Q: What does r²SCAN+rVV10 give for W(CO)6 on pristine cubic (bixbyite) In2O3(111) (coverage 0.56 per nm², intact) (remark: the gap nearly closes, so it's sensitive to the cell and method; a bond of the surface opens)?
A: The shortest bond from adsorbate O to surface In is 2.11 Å, the shortest bond from adsorbate C to surface O is 1.33 Å, the largest change in W–C bond distance upon adsorption is 0.176 Å and the largest change in C–O bond distance upon adsorption is 0.130 Å.